Simulation summary

Task: estimate the DFT (r2SCAN) result for InGa3Al2N6 in Pmm2.
Answer: hole mass (harmonic mean over directions) 0.659 m_e, shear modulus (Hill average) 105.2 GPa, Young's modulus (Hill average) 266.1 GPa, Poisson's ratio (Hill average) 0.265 and Vickers hardness (empirical estimate) 15.88 GPa

Q: What does r²SCAN+rVV10 give for Hf2CoPtGe2 in P3m1?
A: The energy of formation is -0.76 eV per atom.

Task: estimate the hybrid DFT (HSE06) result for Ba2ZnWO6 in Fm-3m (+2.4% biaxial strain in the (110) plane).
Answer: calculated smallest direct gap 4.536 eV, energy relative to the unstrained cell 11.92 meV/atom and mean in-plane stress, positive in tension 5.723 GPa

Q: What does MACE-MPA-0 (machine-learned potential) give for Pb4CdS3Se2 in I4mm (biaxially strained by +2.25% in the (110) plane, cell otherwise fixed)?
A: The energy relative to the unstrained cell is 8.806 meV/atom and the mean in-plane stress, positive in tension is 2.030 GPa.

Q: What does r²SCAN+D3(BJ) give for WSeTe in C2/m (biaxially strained by -3% in the (100) plane, cell otherwise fixed)?
A: The lowest optical phonon at the zone centre (negative if imaginary) is 105.0 cm⁻¹.

Task: estimate the hybrid DFT (HSE06) result for CdSn4S2Se3 in R3m.
Answer: calculated band gap 0.96 eV

Q: What does DFT (PBEsol) give for A15 V3Sn (-0.5% uniaxial deformation along [110])?
A: The lowest optical phonon at the zone centre (negative if imaginary) is 87.97 cm⁻¹.

Task: estimate the DFT (r2SCAN) result for Zn4InGaO7 in P6_3/mmc (biaxially strained by -3.6% in the (11-20) plane) (remark: without LO-TO splitting).
Answer: top optical phonon 678 cm⁻¹

Task: estimate the DFT (r2SCAN) result for Y2Hf2GeSi in P4mm.
Answer: density of states within about 0.2 eV of the Fermi level 0.693 states/eV per atom, Drude plasma energy (mean over directions) 2.769 eV, Drude plasma energy (along c) 1.522 eV, resistivity times mean free path, ρλ (mean over directions) 22.24 10⁻¹⁶ Ω m², resistivity times mean free path, ρλ (in the basal plane) 16.65 10⁻¹⁶ Ω m² and resistivity times mean free path, ρλ (along c) 67.89 10⁻¹⁶ Ω m²

Q: What does hybrid DFT (HSE06) give for Sn5C3Ge2 in I-4m2?
A: The bulk modulus is 95 GPa.

Q: What does evGW@r²SCAN give for NaH3N3C3O3Cl in R3m (biaxially strained by -1.5% in the (0001) plane)?
A: The calculated band gap is 9.50 eV.

Task: estimate the HISS result for Cs2MoBr5 in P4/mmm (remark: not the ground state; without LO-TO splitting).
Answer: top optical phonon 228 cm⁻¹